Sr2TiMnO6 in Fm-3m, No. 225 (+1.2% (001) biaxial strain) was studied in MACE-MPA-0 (machine-learned potential), where its volume equals 12.0 Å³/atom.
Within rVV10, AgSbCl4 in C2/m, No. 12 is found to have a volume of 27.1 Å³/atom.